Calculated properties

1. BaBiO2I (space group Cmcm): r2SCAN+D3(BJ) formation energy from the elements -2.1 eV atom⁻¹
2. AuMg3 (space group #194): DFT (PBE) formation energy from the elements -0.4 eV atom⁻¹
3. AlTa (space group #65): rev-vdW-DF2 formation energy from the elements -0.2 eV atom⁻¹; vs experiment: AlTa (phase not stated): formation enthalpy -19.2 kcal/mol (298 K)
4. AlB5As6 (space group #38): PBE+D3 formation energy from the elements 0.5 eV atom⁻¹
5. AlGaZn (space group #99): PET-MAD-S 1.6 (machine-learned potential) (remark: doubtful: it relaxed to a cell whose proportions differ from the given one's by over 8%) formation energy from the elements 0.1 eV atom⁻¹
6. VZnO2S (space group #123): DFT (PBE) formation energy from the elements -1.3 eV atom⁻¹
7. Sr2OBr2 (space group #65): SevenNet-0 (machine-learned potential) formation energy from the elements -2.3 eV atom⁻¹
8. Na2Mg2CO (space group R3m): DFT (PBEsol) formation energy from the elements -0.2 eV atom⁻¹
9. SnTiSr2O6 (space group #123): MS2 (remark: doubtful: it includes the strain energy of another functional's geometry) formation energy from the elements -2.9 eV atom⁻¹
10. Pt2Co4RuPd (space group #10): DFT (PBEsol) formation energy from the elements 0.1 eV atom⁻¹
11. Lu2CdS4 (space group Fd-3m): RPBE (remark: doubtful: it includes the strain energy of another functional's geometry) formation energy from the elements -1.6 eV atom⁻¹
12. Ge2BiGaTe5 (space group P3m1): PET-MAD-S 1.6 (machine-learned potential) (remark: doubtful: it includes the strain energy of another functional's geometry) formation energy from the elements -0.1 eV atom⁻¹
13. SnSi2CGe2 (space group P3m1): DFT (PBE) formation energy from the elements 0.3 eV atom⁻¹
14. Zr2Hf3Se10 (space group #164): DFT-LDA (remark: doubtful: it includes the strain energy of another functional's geometry) formation energy from the elements -1.3 eV atom⁻¹
15. In2GaSb2As (space group Cm): PET-MAD-S 1.6 (machine-learned potential) formation energy from the elements -0.3 eV atom⁻¹
16. TaAlN2 (space group P-6): PET-OMat-S (machine-learned potential) formation energy from the elements -0.8 eV atom⁻¹
17. Ti4Si3Ge (space group #10): DFT (PBEsol) formation energy from the elements -0.6 eV atom⁻¹
18. Sn3CuAg2 (space group #194): rev-vdW-DF2 (remark: doubtful: it includes the strain energy of another functional's geometry) formation energy from the elements 0.1 eV atom⁻¹
19. BiPd2Sb (space group #187): DFT (PBE) formation energy from the elements -0.3 eV atom⁻¹
20. Ga4SbP3As2 (space group #8): DFT (PBEsol) formation energy from the elements -0.1 eV atom⁻¹
21. CuNiCo (space group #42): DFT (r2SCAN) (remark: doubtful: it includes the strain energy of another functional's geometry) formation energy from the elements 0.1 eV atom⁻¹
22. tantalum tetratelluride (TaTe4) (space group #124): DFT (PBE) (remark: doubtful: it includes the strain energy of another functional's geometry) formation energy from the elements -0.2 eV atom⁻¹
23. InAgNa4H8 (space group #65): PET-OMAD-S (machine-learned potential) formation energy from the elements 0.1 eV atom⁻¹
24. Co2CrTiSb2 (space group #160): DFT (PBEsol) formation energy from the elements -0.3 eV atom⁻¹
25. NiMo3B3 (space group #63): DFT (PBE) formation energy from the elements -0.5 eV atom⁻¹
26. Al2CuTi (space group #123): SevenNet-0 (machine-learned potential) formation energy from the elements -0.4 eV atom⁻¹
27. TiHfSO (space group #156): SevenNet-0 (machine-learned potential) formation energy from the elements -1.7 eV atom⁻¹
28. HfGeO4 (space group P-4m2): DFT (r2SCAN) (remark: doubtful: it includes the strain energy of another functional's geometry) formation energy from the elements -2.6 eV atom⁻¹
29. V2YLaO6 (space group #164), spins ferromagnetic: DFT (r2SCAN) (remark: doubtful: it includes the strain energy of another functional's geometry) formation energy from the elements -3.1 eV atom⁻¹
30. GaAuSe2 (space group #187): PBE+D3 (remark: doubtful: it includes the strain energy of another functional's geometry) formation energy from the elements 0.0 eV atom⁻¹
31. Ga2TeSe (space group #160): PET-OMAD-S+D3(BJ) (machine-learned potential) formation energy from the elements -0.4 eV atom⁻¹
32. BiScO3 (space group P3m1): revPBE (remark: doubtful: it includes the strain energy of another functional's geometry) formation energy from the elements -2.0 eV atom⁻¹